Calculated properties

We ran HSEsol on a sheet of Sn2S3Se (remark: doubtful) and found that its conduction band minimum below the vacuum level is 5.04 eV.
When SnGeSi6O16 in C2 (+2% biaxial strain in the (010) plane, other dimensions held) is calculated with LAK, the theoretical VBM–CBM gap is 4.60 eV.
When Ba2La2MnO6 in I4/mmm (-1.5% uniaxial strain along [110]) is calculated with DFT (PBEsol), the mean ε_trans is 0.555 %.
When MoS4Ta in P-3m1, No. 164 (-1.6% biaxial strain in the (10-10) plane) is calculated with PBE+D3(BJ), the electronic DOS in a window of about ±0.4 eV centered on the Fermi energy is 0.317 states/eV per atom, the energy difference ΔE with respect to the unstrained lattice is 4.494 meV atom⁻¹ and the average of the two in-plane principal stresses (tension taken as positive) is -2.422 GPa.
When Cl4Zr in P2/c, No. 13 (at 6 GPa) is calculated with DFT-LDA, the electron band mass is 1.19 m_e.
When ordered GaP0.25As0.75 in P-4m2, No. 115 (on the lattice of Al4PAs3) is calculated with DFT (PBEsol) (remark: doubtful), the average high-frequency dielectric constant is 14.25 and the directionally averaged long-wavelength refractive index is 3.775. Measurements on GaP0.25As0.75 (alloy) find a refractive index of 3.31 (polycrystal, at 1030 nm, 87 K, Se- or Te-doped, n~1e18 cm-3). Measurements on unstrained GaP0.25As0.75 (alloy) find an electronic permittivity of 10.087 (single crystal, 87 K, infrared optical measurement).
When FeSb2 in Pa-3, No. 205 is calculated with r2SCAN meta-GGA (remark: doubtful: it includes the strain energy of another functional's geometry), the relative total energy (Pnnm phase taken as zero) is 120.6 meV atom⁻¹.
We ran rSCAN on Au3CuSn2 in Immm and found that its electronic DOS in a window of about ±0.2 eV centered on the Fermi energy is 0.314 states/eV per atom.
When NaNiO4Te in Imma, No. 74 is calculated with PBE+U, the largest on-site spin moment is 1.780 Bohr magnetons.
We ran DFT (PBE) on ordered Sn0.125Si0.375Ge0.5 in R3m, No. 160 (-2.25% biaxial strain in the (0001) plane) and found that its electronic DOS in a window of about ±0.2 eV centered on the Fermi energy is 0.099 states/eV per atom, its energy difference ΔE with respect to the unstrained lattice is 11.83 meV atom⁻¹ and its average of the two in-plane principal stresses (tension taken as positive) is -3.477 GPa.
We ran DFT (PBEsol) on a sheet of CoC2N2S2 (+6% uniaxial strain in its plane, at right angles to a shortest lattice vector) and found that its theoretical VBM–CBM gap is 0.00 eV.
We ran r2SCAN meta-GGA on N2SrZn2 in P2/m, No. 10 and found that its average volume per atom is 14.9 Å³/atom.
When ordered Mg0.5Zn0.5O in Pmn21, No. 31 (-1.5% uniaxial strain along [001]) is calculated with PBE+D3(BJ), the energy difference ΔE with respect to the unstrained lattice is 0.937 meV atom⁻¹ and the uniaxial stress σ (positive in tension) is -1.647 GPa.
When wurtzite SiGe in P63mc is calculated with DFT (PBEsol), the theoretical VBM–CBM gap is 0.29 eV. As measured, Si0.5Ge0.5 (alloy, amorphous) has an optical gap of 1.45 eV (film, hydrogenated a-Si,Ge:H, about 50 at.% Ge, glow discharge, Tauc plot).
When Ca2O6RuTi in P4/mmm, No. 123 is calculated with DFT (PBE), the average volume per atom is 11.8 Å³/atom.
We ran PET-MAD-S 1.6 (machine-learned potential) on B2Ru5Ta3 in P4/mbm, No. 127 (-1.2% uniaxial strain along [110]) and found that its average volume per atom is 13.2 Å³/atom.